Calculated properties

AlTa2 (space group No. 139) by MACE-MPA-0 (machine-learned potential) -> formation energy per atom -0.14 eV/atom; vs measured: AlTa2 (P42/mnm): formation enthalpy = -34.2 kJ/mol (298 K, Knudsen effusion mass spectrometry)
InRb2CsBr3Cl (space group No. 6) by r²SCAN+rVV10 -> formation energy per atom -1.83 eV/atom